Task: estimate the r2SCAN+rVV10 result for ordered SnS1.25Te0.75 (Pm).
Answer: average DOS within approximately ±0.4 eV of the Fermi level 0.253 states/eV per atom

Q: What does DFT (r2SCAN) give for a two-dimensional crystal of ordered Sb2Se0.5Te2.5 (P2/m) (2 layers)?
A: The VBM depth below vacuum is 4.79 eV.

Task: estimate the DFT (PBE) result for the (11-20) surface of HfNbCN (R3m) (9.6 Å film).
Answer: avg. NN distance rNN 2.150 Å, z_max − z_min of the slab's atomic positions 8.005 Å and minimum atomic pair distance r_min 2.084 Å

Task: estimate the DFT (PBE) result for the (010) surface of Fe5Ni (Cmmm) (6.0 Å film).
Answer: work function 4.70 eV

Task: estimate the PBE+D3 result for the (110) surface of NaBi (P4/mmm) (4.8 Å film).
Answer: surface formation energy 0.40 J m-2

Task: estimate the PW91 result for the point defect Zn_Cu in CuSrP (P6_3/mmc) (1 in 8).
Answer: average DOS within approximately ±0.4 eV of the Fermi level 0.221 states/eV per atom

Task: estimate the PW91 result for NaLiGa2S4 (I-4) (remark: doubtful: the cell and its end members may not have kept one structure).
Answer: ΔE_mix vs. I-42d NaGaS2 and I-42d LiGaS2 18.79 meV/atom

Q: What does DFT (r2SCAN) give for the (010) Nb6AsP5 surface (Imm2) (15.1 Å film)?
A: The work function is 4.62 eV.